DFT results

crystal; case; functional; remark; result
gas-phase dissociative electron attachment e⁻ + ZnEt(OSiH3) → Zn(OSiH3) + C2H5⁻; -; r2SCAN-D4//ωB97X-D3(BJ); not checked against measurements; thermochemical reaction threshold ΔE(0 K) 3.24 eV
one copper atom on an unsupported 1T-TiS₂ monolayer with two sulfur vacancies, one on each side, at the closest possible distance; -; r2SCAN+rVV10; "not checked against measurements; the empty opening is metastable; assumes that the spin changes freely"; barrier to cross the sheet from its most stable binding site 1.06 eV
NH₂- and NH-covered beta-phase Si₃N₄(0001) (6.0 and 6.0 per nm², respectively); "N atom (in C4H14N3Zr; bonded to 2 H and Zr; accepting an H bond from N) of the adsorbed product of the step N-Zr(NMe2)3* + NH3 → N-Zr(NH2)(NMe2)2* + HNMe2 (earlier: Zr(NMe2)4 binds at N-H and loses NMe2 as HNMe2), at a coverage of 0.67/nm²"; r2SCAN on r2SCAN+rVV10 geometries; the product may have lower forms; "N Bader charge (ground state) -1.40 e; final-state partial charge on N from Bader analysis, including the charge of the core hole -1.28 e; adsorbate Bader electron gain in the core-hole state (overstates charge transfer) 0.17"
polar o-ZrO₂ with 6.25% of the cations replaced by Ge; (111)-oriented film, ε = -1% (biaxial), one Zr₃₀Ge₂O₆₄ special quasirandom structure, monodomain, x1 along the long cell axis, x3 along P referenced to fluorite; PBEsol; not checked against measurements; effective d33 of a film clamped by its substrate, along the film normal -6.42 pm/V
wurtzite GaN alloyed with Mg and Ti at 25% and 25% of the cation sites, respectively; fully relaxed, single Ga₂₄Mg₁₂Ti₁₂N₄₈ SQS, single domain; LDA; the same calculation in r2SCAN+rVV10 missed its lab check; "piezo coefficient d33 9.9 pm/V; piezo coefficient d31 -4.0 pm/V; piezo coefficient d15 -3.2 pm/V; d33,f with in-plane substrate clamping, along c 5.96 pm/V"
BF₃ on the 2×1 Si(100) surface, each dimer half NH₂- and half H-terminated, with the NH₂ ends all on one side of the row; adsorbed without dissociation, 0.85/nm²; rev-vdW-DF2//r2SCAN+rVV10; not checked against measurements; adsorption energy, negative when adsorption is favourable -1.32 eV
F/Ti₅Si₃(0001) adlayer system with atomic F on the mixed Si/Ti termination; in-plane cell area 1.44 nm²; rev-vdW-DF2; "not checked against measurements; the surface itself rearranges; lies above a mixture of thinner and denser layers in rev-vdW-DF2; the program warned about an electronic state"; E_form per adsorbate (mean, 12.5 nm⁻², F₂(g) reference) -4.02 eV
4H-silicon carbide; Mn substituting for Si (Mn_Si), 4H polytype, charge +1, spin 1, on the hexagonal site of Si, about C3v symmetry, nucleus: Mn with 4 C at 1.91 to 1.92 Å, part of the defect and with the most spin; HSE06; "transition-metal guests' couplings missed their lab check; may be spin-contaminated; the orbital term is left out, and may be large"; "⁵⁵Mn A-tensor principal component (smallest in magnitude) -65.3 MHz; ⁵⁵Mn A-tensor principal component (middle by magnitude) -67.4 MHz; A(⁵⁵Mn) principal value of largest magnitude -67.4 MHz; core-polarization contribution to the ⁵⁵Mn isotropic hyperfine constant -345 MHz"
dipolar dissociation (DD) channel e⁻ + PbBr₃ → Br⁻ + [PbBr₂]⁺ + e⁻ (gas phase); -; ωB97M-V//ωB97X-D3(BJ); not checked against measurements; thermochemical reaction threshold ΔE(0 K) 6.87 eV
amorphous InGaZnO_x (In/Ga/Zn molar ratio 2/1/1); "O atom (bonded to 1 In, 1 Ga and 1 Zn; 3.63 Å from the defect) at an O vacancy (charge +2; the missing O was bonded to 1 In, 1 Ga and 1 Zn; nearest metals Ga at 2.1 Å, Zn at 2.1 Å, In at 2.3 Å, In at 3.7 Å and In at 3.8 Å)"; r2SCAN; "not checked against measurements; a learned potential made the glass; without the cell's charged background, about 0.2 eV higher per unit of positive charge; with the core hole its sign may differ"; "initial-state O 1s binding energy relative to the average for oxygen in the defect-free film -0.09 eV; initial-state ΔBE(O 1s) vs. the same atom without the defect 0.19 eV"
polar orthorhombic (Pca2_1) HfO₂, Si on 3.12% of cation sites, uncompensated O vacancies on 1.56% of O sites; all stresses relaxed to zero, one SQS model Hf₃₁SiO₆₃, homogeneous (not domain-wall) switching with polar and spacer layers swapped; r2SCAN; "the same calculation in r2SCAN+rVV10 missed its lab check; another path to the same state is lower; real films switch at far lower fields"; "forward-switching intrinsic E_c, from the steepest gradient of the energy–polarization path 13.6 MV/cm; intrinsic coercive field for backward switching, from the steepest slope of the energy path 9.4 MV/cm"
reaction of PtCl₂(CO)₂ with CH₃OH to form Pt(CH₃O)Cl(CO)₂ and HCl in the gas phase; -; ωB97M-V on a saddle from the learned potential OrbMol-v2; "not checked against measurements; DFT didn't confirm this saddle"; TS electronic energy relative to the isolated reactants (singlet surface, step 2 of 2) 67.0 kJ mol⁻¹